Computed values

crystal  symmetry  system  theory  volume per atom [Å3/atom]
orthorhombic Ag2CdSiSeTe3  Aem2  Cm-type order, 42% pairs of dissimilar atoms  r2SCAN  30
trigonal hafnium tantalum niobium oxide Hf9Ta2NbO3  P-3m1  -2.25% uniaxial strain parallel to [0001]  r2SCAN  17
tetragonal strontium cobalt hydride Sr2CoH5  I4mm  -  MACE-MPA-0 (machine-learned potential)  13
orthorhombic Mn-Pt-Co-Ni compound MnPtCo3Ni3  Amm2  (010) biaxial strain, ε = +1%  SevenNet-l3i5 (machine-learned potential)  12